At the transition-state theory on optB88-vdW//r2SCAN+rVV10 (no better than guessing on published processes) level, the initial uptake of (cyclopentadienyl)tris(dimethylamido)hafnium after the inhibitor bis(dimethylamino)dimethylsilane (100 Pa; a full layer wherever it stays) on clean Cu(111) surface versus an a-HfO2 surface with 6.7 OH groups per nm² (precursor partial pressure 10 Pa) (remark: r2SCAN+rVV10 missed its lab check on sticking probabilities; first steps on ideal surfaces, not a film's selectivity; one patch of a glass that a learned potential made; this approach missed its lab check on selectivity; uptake on Cu(111) may be too high; uptake on HfO2 is rough) shows a log10 of the uptake rate on Cu(111) over that on HfO2 (150 °C) of 24.5, a log10 of the uptake rate on Cu(111) over that on HfO2 (250 °C) of 21.2 and a log10 of the uptake rate on Cu(111) over that on HfO2 (350 °C) of 18.7.